First-principles data

Ca2MnV2O8·2H2O (P-1); r2SCAN+U; mean net atomic charge of Ca from Bader analysis: 1.64 e; mean net atomic charge of Mn from Bader analysis: 1.61 e; mean net atomic charge of V from Bader analysis: 2.25 e; mean net atomic charge of O from Bader analysis: -1.20 e; mean net atomic charge of H from Bader analysis: 0.64 e
CaBiSbO6 (P-31c); r2SCAN meta-GGA; mean net atomic charge of Ca from Bader analysis: 1.68 e; mean net atomic charge of Bi from Bader analysis: 2.61 e; mean net atomic charge of Sb from Bader analysis: 3.03 e; mean net atomic charge of O from Bader analysis: -1.22 e
CoHfB3 (Cmcm); r2SCAN meta-GGA; mean net atomic charge of Hf from Bader analysis: 1.76 e; mean net atomic charge of Co from Bader analysis: 0.20 e; mean net atomic charge of B from Bader analysis: -0.65 e
LiTl2AlF6 (Fm-3m); r2SCAN meta-GGA; mean net atomic charge of Li from Bader analysis: 0.94 e; mean net atomic charge of Tl from Bader analysis: 0.88 e; mean net atomic charge of Al from Bader analysis: 2.63 e; mean net atomic charge of F from Bader analysis: -0.89 e
Mg14ZrAl (P-6m2); r2SCAN meta-GGA; mean net atomic charge of Mg from Bader analysis: 0.64 e; mean net atomic charge of Zr from Bader analysis: -5.54 e; mean net atomic charge of Al from Bader analysis: -3.13 e
PrGa2 (P6/mmm); r2SCAN meta-GGA; mean net atomic charge of Pr from Bader analysis: 1.47 e; mean net atomic charge of Ga from Bader analysis: -0.73 e
CaAl2O(BO3)2 (R32); r2SCAN meta-GGA; mean net atomic charge of Ca from Bader analysis: 1.66 e; mean net atomic charge of Al from Bader analysis: 2.58 e; mean net atomic charge of B from Bader analysis: 2.43 e; mean net atomic charge of O from Bader analysis: -1.67 e
BiIn5Mg6 (Immm); r2SCAN meta-GGA; mean net atomic charge of Mg from Bader analysis: 1.41 e; mean net atomic charge of In from Bader analysis: -1.37 e; mean net atomic charge of Bi from Bader analysis: -1.63 e
Sc2Ru4Ga3 (C2/m); r2SCAN meta-GGA; mean net atomic charge of Sc from Bader analysis: 1.53 e; mean net atomic charge of Ru from Bader analysis: -0.86 e; mean net atomic charge of Ga from Bader analysis: 0.13 e
AgPd3Fe2 (P4/mmm); r2SCAN meta-GGA; mean net atomic charge of Fe from Bader analysis: 0.64 e; mean net atomic charge of Pd from Bader analysis: -0.45 e; mean net atomic charge of Ag from Bader analysis: 0.08 e
RhRuZr2 (P4/mmm); r2SCAN meta-GGA; mean net atomic charge of Zr from Bader analysis: 1.56 e; mean net atomic charge of Ru from Bader analysis: -1.55 e; mean net atomic charge of Rh from Bader analysis: -1.56 e
CdRbGeP2 (P-1); r2SCAN+rVV10; mean net atomic charge of Rb from Bader analysis: 0.79 e; mean net atomic charge of Cd from Bader analysis: 0.52 e; mean net atomic charge of Ge from Bader analysis: 0.50 e; mean net atomic charge of P from Bader analysis: -0.90 e
Fe2SbSe3 (Pm); r2SCAN meta-GGA; mean net atomic charge of Fe from Bader analysis: 0.79 e; mean net atomic charge of Sb from Bader analysis: 0.31 e; mean net atomic charge of Se from Bader analysis: -0.63 e
Fe3CrSn2(PO4)6 (R3); r2SCAN+U; mean net atomic charge of Fe from Bader analysis: 2.05 e; mean net atomic charge of Cr from Bader analysis: 2.02 e; mean net atomic charge of Sn from Bader analysis: 2.11 e; mean net atomic charge of P from Bader analysis: 3.90 e; mean net atomic charge of O from Bader analysis: -1.49 e
La3Fe2Sn4 (C2/m); r2SCAN meta-GGA; mean net atomic charge of La from Bader analysis: 1.39 e; mean net atomic charge of Fe from Bader analysis: -0.07 e; mean net atomic charge of Sn from Bader analysis: -1.00 e
SnGaAg4 (Imma); r2SCAN meta-GGA; mean net atomic charge of Ag from Bader analysis: -0.13 e; mean net atomic charge of Ga from Bader analysis: 0.30 e; mean net atomic charge of Sn from Bader analysis: 0.21 e
Pd5Ba2Sb4 (Fmmm); r2SCAN+rVV10; mean net atomic charge of Ba from Bader analysis: 1.33 e; mean net atomic charge of Pd from Bader analysis: -0.53 e; mean net atomic charge of Sb from Bader analysis: 0.00 e
Cs3KAu3 (C2/m); r2SCAN meta-GGA; mean net atomic charge of Cs from Bader analysis: 0.68 e; mean net atomic charge of K from Bader analysis: 0.71 e; mean net atomic charge of Au from Bader analysis: -0.89 e
B2 MgY (Pm-3m); r2SCAN meta-GGA; mean net atomic charge of Y from Bader analysis: 1.02 e; mean net atomic charge of Mg from Bader analysis: -1.02 e
Hf3Sc2Si4 (P21/c); r2SCAN meta-GGA; mean net atomic charge of Sc from Bader analysis: 1.52 e; mean net atomic charge of Hf from Bader analysis: 1.24 e; mean net atomic charge of Si from Bader analysis: -1.69 e
Cd2SeS (P-4m2); r2SCAN+rVV10; mean net atomic charge of Cd from Bader analysis: 0.87 e; mean net atomic charge of Se from Bader analysis: -0.82 e; mean net atomic charge of S from Bader analysis: -0.93 e
gadolinium nickelate (R-3c); r2SCAN+U; mean net atomic charge of Gd from Bader analysis: 2.17 e; mean net atomic charge of Ni from Bader analysis: 1.44 e; mean net atomic charge of O from Bader analysis: -1.20 e
La3Li4Ge4 (Immm); r2SCAN meta-GGA; mean net atomic charge of Li from Bader analysis: 0.84 e; mean net atomic charge of La from Bader analysis: 1.42 e; mean net atomic charge of Ge from Bader analysis: -1.90 e
Ag3SiCl2F6 (C2/m); r2SCAN meta-GGA; mean net atomic charge of Ag from Bader analysis: 0.85 e; mean net atomic charge of Si from Bader analysis: 3.41 e; mean net atomic charge of Cl from Bader analysis: -0.44 e; mean net atomic charge of F from Bader analysis: -0.85 e